Computed values

crystal, system, theory, remark, result
α-Al2O3(1-102) (initially bare) at a coverage of 12.3 HF/nm², cell area 1.22 nm², r2SCAN+rVV10, "a rebuilt layer, which a real surface needn't reach", "avg. Bader partial charge, added F on 1 Al -0.87 e; average F-Al distance for added F with 1 bonded Al neighbors 1.714 Å"
"initially bare α-quartz SiO2(0001), closed by siloxane bridges, after replacing 0.7 O per nm² by S", cell area 1.44 nm², r2SCAN+rVV10, -, "avg. Bader partial charge, added S on 2 Si -1.44 e; average S-Si distance for added S with 2 bonded Si neighbors 2.076 Å"
"initially bare anatase TiO2(001), after adsorbing 0.8 HF per nm²", 1.28 nm² cell, r2SCAN+rVV10, "a rebuilt layer, which a real surface needn't reach; the starting surface has a lower form", "avg. Bader partial charge, added F on 2 Ti -0.72 e; average F-Ti distance for added F with 2 bonded Ti neighbors 2.014 Å"